First-principles data

LaTlI in P-3m1, trigonal
functional: rVV10
elastic constant C13: 17.37 GPa
elastic constant C33: 28.81 GPa
elastic constant C44: 12.71 GPa
ν (Hill average): 0.289

Hf2PdCu in P4/mmm, tetragonal
functional: DFT-PBEsol
elastic constant C13: 136.6 GPa
elastic constant C33: 184.3 GPa
elastic constant C44: 50.79 GPa
ν (Hill average): 0.385
longitudinal acoustic velocity (polycrystalline average): 4.006 km/s
polycrystalline shear wave velocity: 1.735 km/s

Zr2ZnIn in I4/mmm, tetragonal
functional: DFT-PBEsol
elastic constant C13: 89.71 GPa
elastic constant C33: 151.6 GPa
elastic constant C44: 89.40 GPa
ν (Hill average): 0.319
longitudinal acoustic velocity (polycrystalline average): 4.651 km/s
polycrystalline shear wave velocity: 2.399 km/s

GdPd2Si3 in P6/mmm, hexagonal
functional: DFT-PBEsol
elastic constant C13: 90.77 GPa
elastic constant C33: 273.1 GPa
elastic constant C44: 34.70 GPa
highest Γ-point phonon frequency of the simulation cell: 403.4 cm-1
maximum atom-resolved spin moment: 6.908 μB
ν (Hill average): 0.367

Zn2SeTe in I-42d, tetragonal
functional: DFT-PBEsol
elastic constant C13: 46.02 GPa
elastic constant C33: 79.15 GPa
elastic constant C44: 35.91 GPa
ν (Hill average): 0.300
longitudinal acoustic velocity (polycrystalline average): 4.055 km/s
polycrystalline shear wave velocity: 2.167 km/s

ZrTaCoSi2 in I-4m2, tetragonal
functional: DFT-r2SCAN
elastic constant C13: 121.5 GPa
elastic constant C33: 303.6 GPa
elastic constant C44: 55.80 GPa
maximum atom-resolved spin moment: 1.533 μB
ν (Hill average): 0.329
longitudinal acoustic velocity (polycrystalline average): 5.575 km/s

Ir2CuZn in P4mm, tetragonal
functional: DFT-PBEsol
elastic constant C13: 179.9 GPa
elastic constant C33: 227.9 GPa
elastic constant C44: 118.4 GPa
ν (Hill average): 0.302
longitudinal acoustic velocity (polycrystalline average): 4.701 km/s
polycrystalline shear wave velocity: 2.502 km/s

LaBiO2Te in I4mm
functional: DFT-PBEsol
elastic constant C13: 43.77 GPa
elastic constant C33: 97.53 GPa
elastic constant C44: 21.75 GPa
ν (Hill average): 0.301
longitudinal acoustic velocity (polycrystalline average): 3.811 km/s
polycrystalline shear wave velocity: 2.032 km/s

NbNi8 in I4/mmm
functional: DFT-PBEsol
elastic constant C13: 195.0 GPa
elastic constant C33: 306.1 GPa
elastic constant C44: 133.2 GPa
maximum atom-resolved spin moment: 0.146 μB
ν (Hill average): 0.322
longitudinal acoustic velocity (polycrystalline average): 6.149 km/s

LaH2I in R-3m, rhombohedral
functional: rVV10
elastic constant C13: 11.03 GPa
elastic constant C33: 46.65 GPa
elastic constant C44: 10.32 GPa
ν (Hill average): 0.255

FeCo3Ni8 in P-31m, trigonal
functional: DFT-r2SCAN
elastic constant C13: 120.7 GPa
elastic constant C33: 403.5 GPa
elastic constant C44: 79.49 GPa
maximum atom-resolved spin moment: 3.104 μB
ν (Hill average): 0.309
longitudinal acoustic velocity (polycrystalline average): 6.168 km/s

V5MnFe4 in P4/mmm
functional: DFT-PBEsol
elastic constant C13: 199.3 GPa
elastic constant C33: 319.4 GPa
elastic constant C44: 81.48 GPa
maximum atom-resolved spin moment: 0.952 μB
ν (Hill average): 0.358
longitudinal acoustic velocity (polycrystalline average): 6.655 km/s

HfCo2Ga5 in I4/mmm, tetragonal
functional: DFT-PBEsol
elastic constant C13: 97.67 GPa
elastic constant C33: 213.2 GPa
elastic constant C44: 83.43 GPa
maximum atom-resolved spin moment: 0.144 μB
ν (Hill average): 0.263
longitudinal acoustic velocity (polycrystalline average): 5.007 km/s

Al2SiS in I-42d, tetragonal
functional: DFT-PBEsol
elastic constant C13: 52.48 GPa
elastic constant C33: 103.1 GPa
elastic constant C44: 42.68 GPa
ν (Hill average): 0.293
longitudinal acoustic velocity (polycrystalline average): 7.168 km/s
polycrystalline shear wave velocity: 3.880 km/s

Hf2Fe3Sn in P6_3/mmc, hexagonal
functional: DFT-PBEsol
elastic constant C13: 111.5 GPa
elastic constant C33: 288.8 GPa
elastic constant C44: 61.80 GPa
maximum atom-resolved spin moment: 1.645 μB
ν (Hill average): 0.288
longitudinal acoustic velocity (polycrystalline average): 4.946 km/s

HfSnS2 in R-3m, rhombohedral
functional: DFT-PBEsol
elastic constant C13: 20.83 GPa
elastic constant C33: 156.2 GPa
elastic constant C44: 4.98 GPa
ν (Hill average): 0.347

Ti2NbCo in P4/mmm, tetragonal
functional: DFT-PBEsol
elastic constant C13: 137.2 GPa
elastic constant C33: 183.5 GPa
elastic constant C44: 70.85 GPa
ν (Hill average): 0.385
longitudinal acoustic velocity (polycrystalline average): 5.606 km/s
polycrystalline shear wave velocity: 2.427 km/s

Fe4Pd4Ni in I4/mmm, tetragonal
functional: DFT-PBEsol
elastic constant C13: 180.0 GPa
elastic constant C33: 226.4 GPa
elastic constant C44: 83.65 GPa
maximum atom-resolved spin moment: 2.891 μB
ν (Hill average): 0.377
longitudinal acoustic velocity (polycrystalline average): 5.134 km/s

Cs2AgAuCl2Br4 in I4/mmm, tetragonal
functional: DFT-PBEsol
elastic constant C13: 6.25 GPa
elastic constant C33: 27.19 GPa
elastic constant C44: 3.60 GPa
ν (Hill average): 0.323
longitudinal acoustic velocity (polycrystalline average): 2.290 km/s
polycrystalline shear wave velocity: 1.171 km/s

Fe2Co3Pt5 in P4/mmm, tetragonal
functional: DFT-PBEsol
elastic constant C13: 180.2 GPa
elastic constant C33: 349.3 GPa
elastic constant C44: 141.7 GPa
maximum atom-resolved spin moment: 2.898 μB
ν (Hill average): 0.291
longitudinal acoustic velocity (polycrystalline average): 5.011 km/s

SrInAlTe4 in P4/nbm, tetragonal
functional: DFT-PBEsol
elastic constant C13: 13.42 GPa
elastic constant C33: 62.03 GPa
elastic constant C44: 13.71 GPa
ν (Hill average): 0.254
longitudinal acoustic velocity (polycrystalline average): 2.939 km/s
polycrystalline shear wave velocity: 1.688 km/s

In4Se3S in P3m1, trigonal
functional: rev-vdW-DF2
elastic constant C13: 13.08 GPa
elastic constant C33: 32.04 GPa
elastic constant C44: 9.71 GPa
ν (Hill average): 0.271

Cd5Zn3S3Se5 in P3m1, trigonal
functional: DFT-PBEsol
elastic constant C13: 41.22 GPa
elastic constant C33: 109.7 GPa
elastic constant C44: 15.86 GPa
ν (Hill average): 0.354

VWFe2 in P4/mmm, tetragonal
functional: DFT-PBEsol
elastic constant C13: 191.8 GPa
elastic constant C33: 473.2 GPa
elastic constant C44: 123.3 GPa
ν (Hill average): 0.311
longitudinal acoustic velocity (polycrystalline average): 6.205 km/s
polycrystalline shear wave velocity: 3.252 km/s